First-principles data

| crystal | space group | system | theory | remark | result |
|---|---|---|---|---|---|
| Nb6RhPt | Pm-3 | - | LDA | - | K_0 233 GPa |
| Zn4Si3GeN8 | P1 | - | r²SCAN | - | direction-averaged optical dielectric constant 4.943; isotropically averaged refractive index n(λ → ∞) 2.223 |
| W2TiCuAl8 | P312 | - | WC | - | density of states within about 0.4 eV of the Fermi energy 0.549 states/eV per atom |
| Ti2CuGe | P4/mmm | - | HSE06 | - | calculated band gap 0.00 eV |
| AuPbAs | P3m1 | lattice parameters set to AuSnAs values | PBEsol | without LO-TO splitting | ω_max(Γ) 174 1/cm |
| NbRuIrCo | Pmmm | pressure: 6 GPa | PBEsol | - | lowest ω_opt(Γ) (< 0 if imaginary) 152.2 1/cm |
| MgIn2Se4 | I-4 | - | HSE06 | - | calculated band gap 2.34 eV |
| BeAg2GeTe3Se | P1 | biaxially strained by +3% in the (001) plane, cell otherwise fixed | PET-OMAD-S (machine-learned potential) | without LO-TO splitting | ω_max(Γ) 426 1/cm |
| InAl3AsSb3 | Amm2 | - | PBEsol | - | conduction-band effective mass 0.05 m_e |
| NaK2F3 | I4/mmm | - | LDA | - | conduction-band effective mass 0.53 m_e |
| Zn2Sn2AsBiSb2 | C2 | - | r2SCAN+SOC | doubtful: it includes the strain energy of another functional's geometry | E_f -0.09 eV/atom |
| YFe2P2 | I4/mmm | - | PET-OMat-S (machine-learned potential) | - | K_0 145 GPa |